{"formula": "HfZrO4", "sg": "Cmmm", "case": "Ce on Zr's site", "xc": "HSE", "remark": "not checked against measurements", "ZPL for capture of a valence-band hole (initial charge state -1) [eV]": 3.40, "Franck–Condon shift for hole capture at charge -1 [eV]": 1.11, "avg. phonon energy (h⁺ capture at q = -1) [meV]": 78, "lower bound on the Huang–Rhys factor S for hole capture in charge state -1": 14.2, "classical barrier for nonradiative hole capture in charge state -1 [eV]": 1.18, "Eem (radiative h⁺ capture, initial charge -1) [eV]": 2.29}
{"formula": "rhombohedral barium titanate", "case": "platinum atom occupying a titanium lattice site (Pt_Ti)", "xc": "DD-RSH-CAM", "ZPL for capture of a valence-band hole (initial charge state -1) [eV]": 3.22, "Franck–Condon shift for hole capture at charge -1 [eV]": 1.49, "avg. phonon energy (h⁺ capture at q = -1) [meV]": 72, "lower bound on the Huang–Rhys factor S for hole capture in charge state -1": 20.7, "classical barrier for nonradiative hole capture in charge state -1 [eV]": 0.50, "Eem (radiative h⁺ capture, initial charge -1) [eV]": 1.73}
{"formula": "Ga7AlAs8", "sg": "F-43m", "case": "Mo on Al's site, an ordered alloy", "xc": "DD-RSH-CAM", "ZPL for capture of a valence-band hole (initial charge state 0) [eV]": 0.95, "Franck–Condon shift for hole capture at charge 0 [eV]": 0.19, "avg. phonon energy (h⁺ capture at q = 0) [meV]": 22, "lower bound on the Huang–Rhys factor S for hole capture in charge state 0": 8.4, "classical barrier for nonradiative hole capture in charge state 0 [eV]": 0.78, "Eem (radiative h⁺ capture, initial charge 0) [eV]": 0.76}
{"formula": "ordered Ga0.25Al0.75P", "sg": "P-43m", "case": "interstitial cobalt (Co_i), alloy with an ordered atomic arrangement", "xc": "HSE", "remark": "a lower state may be missing; this method missed its lab check on levels", "ZPL for capture of a valence-band hole (initial charge state 0) [eV]": 2.08, "Franck–Condon shift for hole capture at charge 0 [eV]": 0.41, "Eem (radiative h⁺ capture, initial charge 0) [eV]": 1.67, "300 K emission peak width (FWHM) for capture of a VBM hole by the 0 charge state [eV]": 0.35}
{"formula": "Al4Sb3As", "sg": "P-43m", "case": "interstitial Ti, an ordered alloy", "xc": "DD-RSH-CAM", "remark": "a lower state may be missing; this method missed its lab check on levels", "no-phonon line energy for electron trapping by the defect in charge state +2 [eV]": 0.85, "Franck–Condon relaxation energy on electron trapping by the +2 charge state [eV]": 0.10, "luminescence band maximum for radiative capture of an electron by the defect with charge +2 [eV]": 0.75, "PL FWHM (300 K, electron capture, initial charge +2) [eV]": 0.17}
{"formula": "stibnite antimony trisulfide", "case": "phosphorus atom occupying an antimony lattice site (P_Sb), at the 4c position, 6 × S at ⟨d⟩ = 2.84 Å", "xc": "r2SCAN+rVV10 with HSE06 band edges", "no-phonon line energy for electron trapping by the defect in charge state +2 [eV]": 1.14, "Franck–Condon relaxation energy on electron trapping by the +2 charge state [eV]": 0.63, "avg. phonon energy (e⁻ capture at q = +2) [meV]": 19, "lower-bound estimate of the Huang–Rhys parameter S for electron trapping in charge state +2": 33.9, "configuration-coordinate crossing-point barrier for electron capture by the +2 charge state [eV]": 0.10, "PL FWHM (300 K, electron capture, initial charge +2) [eV]": 0.43}
{"formula": "ScAl7N8", "sg": "Cm", "case": "K on Al's site, an ordered alloy, on the 2a site with 4 N neighbours at a mean 1.91 Å", "xc": "r2SCAN with HSE06 band edges + a polaron self-interaction correction", "remark": "a lower state may be missing", "no-phonon line energy for electron trapping by the defect in charge state -1 [eV]": 2.88, "Franck–Condon relaxation energy on electron trapping by the -1 charge state [eV]": 0.77, "avg. phonon energy (e⁻ capture at q = -1) [meV]": 74, "lower-bound estimate of the Huang–Rhys parameter S for electron trapping in charge state -1": 10.3, "configuration-coordinate crossing-point barrier for electron capture by the -1 charge state [eV]": 1.46, "PL FWHM (300 K, electron capture, initial charge -1) [eV]": 0.59}
{"formula": "Si2CN4", "sg": "Aea2", "case": "Pt on C's site", "xc": "r2SCAN with HSE06 band edges", "ZPL for capture of a valence-band hole (initial charge state -1) [eV]": 3.29, "Franck–Condon shift for hole capture at charge -1 [eV]": 1.42, "avg. phonon energy (h⁺ capture at q = -1) [meV]": 60, "classical barrier for nonradiative hole capture in charge state -1 [eV]": 0.61, "300 K emission peak width (FWHM) for capture of a VBM hole by the -1 charge state [eV]": 0.76}
{"formula": "2H-molybdenum diselenide", "case": "beryllium atom occupying a molybdenum lattice site (Be_Mo)", "xc": "DD-RSH-CAM", "ZPL for capture of a valence-band hole (initial charge state -2) [eV]": 1.02, "Franck–Condon shift for hole capture at charge -2 [eV]": 0.05, "Eem (radiative h⁺ capture, initial charge -2) [eV]": 0.97, "300 K emission peak width (FWHM) for capture of a VBM hole by the -2 charge state [eV]": 0.12}
{"formula": "ordered Ga0.125Al0.875N", "sg": "Cm", "case": "gadolinium atom occupying an aluminum lattice site (Gd_Al), ordered compound, not a random alloy, Wyckoff site 2a, 4 × N at d_avg = 1.90 Å", "xc": "HSE", "no-phonon line energy for electron trapping by the defect in charge state +1 [eV]": 5.01, "Franck–Condon relaxation energy on electron trapping by the +1 charge state [eV]": 0.72, "avg. phonon energy (e⁻ capture at q = +1) [meV]": 67, "lower-bound estimate of the Huang–Rhys parameter S for electron trapping in charge state +1": 10.7, "configuration-coordinate crossing-point barrier for electron capture by the +1 charge state [eV]": 6.38, "luminescence band maximum for radiative capture of an electron by the defect with charge +1 [eV]": 4.29}
{"formula": "ordered Mg0.125Zn0.875Se", "sg": "F-43m", "case": "palladium atom occupying a magnesium lattice site (Pd_Mg), alloy with an ordered atomic arrangement", "xc": "HSE", "ZPL for capture of a valence-band hole (initial charge state -1) [eV]": 1.39, "Franck–Condon shift for hole capture at charge -1 [eV]": 0.23, "avg. phonon energy (h⁺ capture at q = -1) [meV]": 23, "lower bound on the Huang–Rhys factor S for hole capture in charge state -1": 10.0, "classical barrier for nonradiative hole capture in charge state -1 [eV]": 1.47, "Eem (radiative h⁺ capture, initial charge -1) [eV]": 1.16}
{"formula": "ordered In0.25Al0.75As", "sg": "P-43m", "case": "hafnium atom occupying an aluminum lattice site (Hf_Al), alloy with an ordered atomic arrangement", "xc": "r2SCAN with HSE06 band edges + a polaron self-interaction correction", "remark": "this method missed its lab check on levels", "ZPL for capture of a valence-band hole (initial charge state 0) [eV]": 1.61, "Franck–Condon shift for hole capture at charge 0 [eV]": 0.11, "300 K emission peak width (FWHM) for capture of a VBM hole by the 0 charge state [eV]": 0.18}
{"formula": "ZrSiO4 (zirconium silicate)", "sg": "I41/amd", "case": "potassium atom occupying a silicon lattice site (K_Si)", "xc": "r2SCAN with HSE06 band edges + a polaron self-interaction correction", "remark": "a charge may not be stable", "no-phonon line energy for electron trapping by the defect in charge state -2 [eV]": 3.45, "Franck–Condon relaxation energy on electron trapping by the -2 charge state [eV]": 1.51, "avg. phonon energy (e⁻ capture at q = -2) [meV]": 70, "lower-bound estimate of the Huang–Rhys parameter S for electron trapping in charge state -2": 21.6, "configuration-coordinate crossing-point barrier for electron capture by the -2 charge state [eV]": 0.62, "PL FWHM (300 K, electron capture, initial charge -2) [eV]": 0.82}